DFT results

With GGA-PBEsol, we obtain for ZnSnCl₆ (P312) a density of 3.718 g/cc, an average nearest-neighbor distance ⟨dNN⟩ of 2.465 angstrom, a lattice parameter a of 6.047 angstrom, a unit cell dimension c of 5.597 angstrom and an average nearest-neighbor distance at the 6-coordinate Zn site of 2.465 angstrom.
With PET-OMat-S (machine-learned potential), we obtain for In₂AlGa₂P₄As (Cm) a volume of 23.5 Å3/atom.
Calculations on MgCrF₅ (C2/c) (spins up-down-up-down) with WC yield a maximum local spin moment of 2.311 Bohr magnetons and an energy relative to the ferromagnetically initialized state of 3.361 meV per Cr atom.
With PET-OMAD-S (machine-learned potential), we obtain for Nb4W5 (I4/mmm) (+2.4% uniaxial strain along [110]) a volume of 16.6 Å3/atom.
Calculations on PtPdSi₂ (P4/mmm) with LDA yield a DOS within ~0.2 eV of EF of 0.361 states/eV per atom and an average band velocity magnitude at EF of 8.702 10⁵ m/s.
With r2SCAN+rVV10, we obtain for MnFe₈Pt₂Pd (Amm2) (+6.75% shear strain between [001] and [010]) (remark: not the ground state) a magnetization M of 2.39 μ_B/atom.
Calculations on Sc2TiVO6 (R3) with GGA-PBEsol (remark: not the ground state) yield a volume of 10.7 Å3/atom.
With r2SCAN+SOC, we obtain for Fr2CuF5 (P4/mmm) (remark: doubtful: the average over energy may be far from the value at the Fermi level itself, and can even change the other way) a DOS within ~0.2 eV of EF of 0.376 states/eV per atom.
Calculations on In2GaP2As (Cm) with GGA-PBEsol yield a B0 of 67 GPa.
With N12, we obtain for MgCuGaTe₃ (Cm) an effective mass of electrons of 0.09 m_0.
Calculations on Fe₃PtNi₄ (C2/m) (-4.5% biaxial strain in the (010) plane) with r²SCAN yield a theoretical band gap of 0.00 eV.
With GGA-PBEsol, we obtain for Pt₂Ge₂TeSe (P2₁) (-2% uniaxial strain along [010]) a volume of 19.1 Å3/atom.
With vdW-DF, we obtain for ordered Sn₀.₅Si₀.₅C (Pmm2) a theoretical band gap of 0.00 eV.
Calculations on Li₂CdSn (F-43m) with GGA-PBEsol yield a lowest zone-center optical phonon frequency (negative if imaginary) of 128.3 1/cm.
Calculations on Zr5Ga2C3 (R-3m) with r²SCAN yield a volume of 16.3 Å3/atom.
Calculations on MgCdPbHgSe4 (I-4) (at 4.5 GPa) with PBE0 yield a theoretical band gap of 2.32 eV.